DFT results

Task: estimate the LDA result for the (010) surface of Mg3Ga2Al (Ibam) (14.2 Å film) (remark: doubtful).
Answer: electronic density of states near the Fermi level (within about 0.2 eV) 0.341 states/eV per atom

Task: estimate the HISS result for the (110) facet of Mg-Pd-In compound Mg3Pd2In (P4/mmm, no. 123) (6.6 Å thin film).
Answer: electronic density of states near the Fermi level (within about 0.2 eV) 0.248 states/eV per atom

Task: estimate the r2SCAN result for the (010) facet of Y-Ru-Rh compound Y6RuRh5 (Cmmm, no. 65) (21.5 Å thin film).
Answer: electronic density of states near the Fermi level (within about 0.2 eV) 0.526 states/eV per atom

Q: What does r2SCAN+D3(BJ)-ATM give for the Ti-Nb-W-Al compound TiNbWAl (P4mm, no. 99)?
A: The electronic density of states near the Fermi level (within about 0.2 eV) is 0.525 states/eV per atom and the avg. Fermi velocity vF is 2.780 10⁵ m/s.

Task: estimate the N12 result for lithium iron nitride (LiFeN) (Pmn21, no. 31).
Answer: electronic density of states near the Fermi level (within about 0.2 eV) 0.359 states/eV per atom

Q: What does PBEsol give for alpha-Nb2C (010) (Pnma, no. 62) (7.7 Å thin film)?
A: The electronic density of states near the Fermi level (within about 0.2 eV) is 0.713 states/eV per atom.

Task: estimate the MS-PBEl result for the (101) facet of titanium antimonide (Ti3Sb) (I4/mcm, no. 140) (4.6 Å thin film).
Answer: electronic density of states near the Fermi level (within about 0.2 eV) 0.954 states/eV per atom

Task: estimate the r2SCAN result for the (101) surface of Pt4Sn (I4/m) (10.2 Å film).
Answer: electronic density of states near the Fermi level (within about 0.2 eV) 0.818 states/eV per atom

Q: What does HISS give for the (100) facet of Ti-Pd-Ag compound Ti2Pd2Ag (P4/mbm, no. 127) (7.4 Å thin film)?
A: The electronic density of states near the Fermi level (within about 0.2 eV) is 0.631 states/eV per atom.

Task: estimate the v2-sregTM result for the (110) surface of ThSb (Pm-3m) (8.1 Å film).
Answer: electronic density of states near the Fermi level (within about 0.2 eV) 0.992 states/eV per atom

Q: What does optB88-vdW give for Sc5CN4 (I4/m, no. 87)?
A: The electronic density of states near the Fermi level (within about 0.2 eV) is 0.306 states/eV per atom.

Q: What does HSE06 give for the (10-10) facet of scandium platinum zinc silicide (Sc3PtZn3Si2) (P-62m, no. 189) (5.6 Å thin film)?
A: The electronic density of states near the Fermi level (within about 0.2 eV) is 0.219 states/eV per atom.

Q: What does LDA give for the (110) facet of ruthenium aluminum silicide (Ru2AlSi) (P4/mmm, no. 123) (6.2 Å thin film) (remark: doubtful)?
A: The electronic density of states near the Fermi level (within about 0.2 eV) is 0.718 states/eV per atom.

Q: What does PBEsol give for the (11-20) surface of Cu2Al3 (P-3m1) (8.2 Å film) (remark: doubtful)?
A: The electronic density of states near the Fermi level (within about 0.2 eV) is 0.253 states/eV per atom.

Task: estimate the HSE06 result for the (110) facet of Ti-Nb compound TiNb (P4/mmm, no. 123) (7.2 Å thin film).
Answer: electronic density of states near the Fermi level (within about 0.2 eV) 1.198 states/eV per atom

Task: estimate the HISS result for a slab cut parallel to the (110) plane of Hf-Au-Ag compound HfAuAg (t ≈ 8 Å, outermost Ag atoms replaced with Hg).
Answer: electronic density of states near the Fermi level (within about 0.2 eV) 0.461 states/eV per atom

Task: estimate the r2SCAN-L result for the (0001) facet of V-Mo compound V4Mo (R-3m, no. 166) (17.4 Å thin film).
Answer: electronic density of states near the Fermi level (within about 0.2 eV) 1.548 states/eV per atom

Task: estimate the r2SCAN result for the (10-10) facet of Gd-Au-Sn compound GdAuSn (P63mc, no. 186) (4.0 Å thin film).
Answer: electronic density of states near the Fermi level (within about 0.2 eV) 0.729 states/eV per atom, spin polarisation near the Fermi level -9.87 % and maximum spin magnetic moment on a single atom 7.276 μB

Task: estimate the HSE12s result for the Mo-Co-Al compound Mo3Co3Al2 (R32, no. 155).
Answer: electronic density of states near the Fermi level (within about 0.2 eV) 0.696 states/eV per atom

Task: estimate the HSE06 result for the (11-20) facet of Ba-Rh-In compound BaRh2In (R-3m, no. 166) (9.2 Å thin film).
Answer: electronic density of states near the Fermi level (within about 0.2 eV) 0.387 states/eV per atom

Task: estimate the MS-PBEl result for lanthanum silver silicide (La2AgSi2) (C2/m, no. 12).
Answer: electronic density of states near the Fermi level (within about 0.2 eV) 0.572 states/eV per atom

Task: estimate the r2SCAN+rVV10 result for lanthanum antimonide (LaSb) (P4/mmm, no. 123) (remark: doubtful).
Answer: electronic density of states near the Fermi level (within about 0.2 eV) 0.403 states/eV per atom and avg. Fermi velocity vF 3.889 10⁵ m/s

Q: What does r2SCAN+rVV10 give for the (11-20) facet of Co-Cu compound Co3Cu4 (R3m, no. 160) (5.0 Å thin film)?
A: The electronic density of states near the Fermi level (within about 0.2 eV) is 0.518 states/eV per atom, the spin polarisation near the Fermi level is -42.01 % and the maximum spin magnetic moment on a single atom is 2.122 μB.

Q: What does r2SCAN+rVV10 give for the (10-10) surface of WCo4Al (P-3m1) (8.0 Å film)?
A: The electronic density of states near the Fermi level (within about 0.2 eV) is 0.849 states/eV per atom, the spin polarisation near the Fermi level is -31.82 % and the maximum spin magnetic moment on a single atom is 1.965 μB.